Simulation summary

Copper impurity atoms dissolved in RhSi (Pnma) (element-rich limits at μi = μi(pure element) or where a vacancy formation energy reaches zero, other compounds neglected) was studied in RPBE on r²SCAN geometries (remark: not checked against measurements), where its equilibrium activation energy of diffusion as an interstitial, from its most stable site (Rh-rich) equals 2.09 eV and its equilibrium activation energy of diffusion as an interstitial, from its most stable site (Si-rich) equals 2.86 eV.
Gallium impurity atoms dissolved in MoC (P-6m2) (element-rich limits at μi = μi(pure element) or where a vacancy formation energy reaches zero, other compounds neglected) was studied in PBEsol on r²SCAN geometries (remark: not checked against measurements), where its equilibrium activation energy of diffusion as an interstitial, from its most stable site (Mo-rich) equals 4.05 eV and its equilibrium activation energy of diffusion as an interstitial, from its most stable site (C-rich) equals 4.50 eV.
Within RPBE on r²SCAN geometries, antimony impurity atoms dissolved in IrO2 (P4_2/mnm) (element-rich limits at μi = μi(pure element) or where a vacancy formation energy reaches zero, other compounds neglected) (remark: not checked against measurements; this route is in doubt) is found to have an equilibrium activation energy of diffusion as an interstitial, from its most stable site (Ir-rich) of 6.81 eV and an equilibrium activation energy of diffusion as an interstitial, from its most stable site (O-rich) of 8.63 eV.
Within RPBE on r²SCAN geometries, dissolved Ru in NbSi2 (P6222) (rich limits set by the pure elements or spontaneous vacancies, ignoring other compounds) (remark: not checked against measurements) is found to have an equilibrium activation energy of diffusion as an interstitial, from its most stable site (Nb-rich) of 3.33 eV and an equilibrium activation energy of diffusion as an interstitial, from its most stable site (Si-rich) of 4.91 eV.
Niobium impurity atoms dissolved in Ta2C (P-3m1) (element-rich limits at μi = μi(pure element) or where a vacancy formation energy reaches zero, other compounds neglected) was studied in RPBE on r²SCAN geometries (remark: not checked against measurements; a lower, disordered structure isn't counted; this route is in doubt), where its equilibrium activation energy of diffusion as an interstitial, from its most stable site (Ta-rich) equals 10.48 eV and its equilibrium activation energy of diffusion as an interstitial, from its most stable site (C-rich) equals 11.47 eV.
Rhenium impurity atoms dissolved in Mo3Si (Pm-3n) (element-rich limits at μi = μi(pure element) or where a vacancy formation energy reaches zero, other compounds neglected) was studied in DFT (r2SCAN) (remark: not checked against measurements), where its equilibrium activation energy of diffusion as an interstitial, from its most stable site (Mo-rich) equals 8.46 eV and its equilibrium activation energy of diffusion as an interstitial, from its most stable site (Si-rich) equals 8.90 eV.
Antimony impurity atoms dissolved in CoSi2 (Fm-3m) (element-rich limits at μi = μi(pure element) or where a vacancy formation energy reaches zero, other compounds neglected) was studied in optB86b-vdW on r²SCAN geometries (remark: not checked against measurements; a lower, disordered structure isn't counted; this route is in doubt), where its equilibrium activation energy of diffusion as an interstitial, from its most stable site (Co-rich) equals 4.82 eV and its equilibrium activation energy of diffusion as an interstitial, from its most stable site (Si-rich) equals 4.15 eV.
Chromium impurity atoms dissolved in Nb4N3 (I4/mmm) (element-rich limits at μi = μi(pure element) or where a vacancy formation energy reaches zero, other compounds neglected) was studied in DFT (r2SCAN) (remark: not checked against measurements), where its equilibrium activation energy of diffusion as an interstitial, from its most stable site (Nb-rich) equals 6.72 eV and its equilibrium activation energy of diffusion as an interstitial, from its most stable site (N-rich) equals 8.34 eV.
Iron impurity atoms dissolved in MoN (Pnma) (element-rich limits at μi = μi(pure element) or where a vacancy formation energy reaches zero, other compounds neglected) was studied in PBEsol on r²SCAN geometries (remark: not checked against measurements; the perfect host can distort, which makes this less sure; this route is in doubt), where its equilibrium activation energy of diffusion as an interstitial, from its most stable site (Mo-rich) equals 6.05 eV and its equilibrium activation energy of diffusion as an interstitial, from its most stable site (N-rich) equals 7.12 eV.
Iron impurity atoms dissolved in TaN (P-6m2) (element-rich limits at μi = μi(pure element) or where a vacancy formation energy reaches zero, other compounds neglected) was studied in DFT (r2SCAN) (remark: not checked against measurements; this route is in doubt), where its equilibrium activation energy of diffusion as an interstitial, from its most stable site (Ta-rich) equals 8.70 eV and its equilibrium activation energy of diffusion as an interstitial, from its most stable site (N-rich) equals 11.35 eV.
Within optB86b-vdW on r²SCAN geometries, yttrium impurity atoms dissolved in Ta4N5 (I4/m) (element-rich limits at μi = μi(pure element) or where a vacancy formation energy reaches zero, other compounds neglected) (remark: not checked against measurements; this route is in doubt) is found to have an equilibrium activation energy of diffusion as an interstitial, from its most stable site (Ta-rich) of 5.16 eV and an equilibrium activation energy of diffusion as an interstitial, from its most stable site (N-rich) of 7.71 eV.
Within DFT (r2SCAN), chromium impurity atoms dissolved in IrSi (Pnma) (element-rich limits at μi = μi(pure element) or where a vacancy formation energy reaches zero, other compounds neglected) (remark: not checked against measurements) is found to have an equilibrium activation energy of diffusion as an interstitial, from its most stable site (Ir-rich) of 2.64 eV and an equilibrium activation energy of diffusion as an interstitial, from its most stable site (Si-rich) of 4.08 eV.
Molybdenum impurity atoms dissolved in VN (P-6m2) (element-rich limits at μi = μi(pure element) or where a vacancy formation energy reaches zero, other compounds neglected) was studied in DFT (r2SCAN) (remark: not checked against measurements; this route is in doubt), where its equilibrium activation energy of diffusion as an interstitial, from its most stable site (V-rich) equals 11.85 eV and its equilibrium activation energy of diffusion as an interstitial, from its most stable site (N-rich) equals 14.56 eV.
Palladium impurity atoms dissolved in HfN (Fm-3m) (element-rich limits at μi = μi(pure element) or where a vacancy formation energy reaches zero, other compounds neglected) was studied in optB86b-vdW on r²SCAN geometries (remark: not checked against measurements), where its equilibrium activation energy of diffusion as an interstitial, from its most stable site (Hf-rich) equals 6.78 eV and its equilibrium activation energy of diffusion as an interstitial, from its most stable site (N-rich) equals 7.83 eV.
Dissolved Sb in V2N (P-31m) (rich limits set by the pure elements or spontaneous vacancies, ignoring other compounds) was studied in PBEsol on r²SCAN geometries (remark: not checked against measurements), where its equilibrium activation energy of diffusion as an interstitial, from its most stable site (V-rich) equals 4.75 eV and its equilibrium activation energy of diffusion as an interstitial, from its most stable site (N-rich) equals 6.43 eV.
Silver impurity atoms dissolved in Ni2Si (Pnma) (element-rich limits at μi = μi(pure element) or where a vacancy formation energy reaches zero, other compounds neglected) was studied in PBEsol on r²SCAN geometries (remark: not checked against measurements; the whole cell distorts, so it may depend on the cell's size; this route is in doubt), where its equilibrium activation energy of diffusion as an interstitial, from its most stable site (Ni-rich) equals 5.44 eV and its equilibrium activation energy of diffusion as an interstitial, from its most stable site (Si-rich) equals 5.15 eV.
Tin impurity atoms dissolved in NbN (P-6m2) (element-rich limits at μi = μi(pure element) or where a vacancy formation energy reaches zero, other compounds neglected) was studied in optB86b-vdW on r²SCAN geometries (remark: not checked against measurements), where its equilibrium activation energy of diffusion as an interstitial, from its most stable site (Nb-rich) equals 11.84 eV and its equilibrium activation energy of diffusion as an interstitial, from its most stable site (N-rich) equals 14.51 eV.
Yttrium impurity atoms dissolved in WN (Pm-3m) (element-rich limits at μi = μi(pure element) or where a vacancy formation energy reaches zero, other compounds neglected) was studied in RPBE on r²SCAN geometries (remark: not checked against measurements), where its equilibrium activation energy of diffusion as an interstitial, from its most stable site (W-rich) equals 6.17 eV and its equilibrium activation energy of diffusion as an interstitial, from its most stable site (N-rich) equals 6.23 eV.
Within PBEsol on r²SCAN geometries, antimony impurity atoms dissolved in NiSi (Pnma) (element-rich limits at μi = μi(pure element) or where a vacancy formation energy reaches zero, other compounds neglected) (remark: not checked against measurements) is found to have an equilibrium activation energy of diffusion as an interstitial, from its most stable site (Ni-rich) of 5.83 eV and an equilibrium activation energy of diffusion as an interstitial, from its most stable site (Si-rich) of 4.64 eV.
Within RPBE on r²SCAN geometries, dissolved Be in Ta2N (P-31m) (rich limits set by the pure elements or spontaneous vacancies, ignoring other compounds) (remark: not checked against measurements) is found to have an equilibrium activation energy of diffusion as an interstitial, from its most stable site (Ta-rich) of 3.63 eV and an equilibrium activation energy of diffusion as an interstitial, from its most stable site (N-rich) of 3.55 eV.
Osmium impurity atoms dissolved in TaC (Fm-3m) (element-rich limits at μi = μi(pure element) or where a vacancy formation energy reaches zero, other compounds neglected) was studied in RPBE on r²SCAN geometries (remark: not checked against measurements), where its equilibrium activation energy of diffusion as an interstitial, from its most stable site (Ta-rich) equals 8.17 eV and its equilibrium activation energy of diffusion as an interstitial, from its most stable site (C-rich) equals 8.59 eV.
Rhodium impurity atoms dissolved in ZrB2 (P6/mmm) (element-rich limits at μi = μi(pure element) or where a vacancy formation energy reaches zero, other compounds neglected) was studied in DFT (r2SCAN) (remark: not checked against measurements; may not be converged with the cell's size; this route is in doubt), where its equilibrium activation energy of diffusion as an interstitial, from its most stable site (Zr-rich) equals 7.83 eV and its equilibrium activation energy of diffusion as an interstitial, from its most stable site (B-rich) equals 8.77 eV.
Dissolved Pt in NiSi2 (Fm-3m) (rich limits set by the pure elements or spontaneous vacancies, ignoring other compounds) was studied in optB86b-vdW on r²SCAN geometries (remark: not checked against measurements), where its equilibrium activation energy of diffusion as an interstitial, from its most stable site (Ni-rich) equals 4.48 eV and its equilibrium activation energy of diffusion as an interstitial, from its most stable site (Si-rich) equals 3.99 eV.
Within PBEsol on r²SCAN geometries, dissolved Ag in Pd2Si (P-62m) (rich limits set by the pure elements or spontaneous vacancies, ignoring other compounds) (remark: not checked against measurements; this route is in doubt) is found to have an equilibrium activation energy of diffusion as an interstitial, from its most stable site (Pd-rich) of 4.61 eV and an equilibrium activation energy of diffusion as an interstitial, from its most stable site (Si-rich) of 4.81 eV.